Computed values

## rhombohedral CrPbRu₂ (R3̄m), lattice fixed to that of CrRu₂Sn
optB86b-vdW results
total magnetic moment per atom: 0.00 μ_B/atom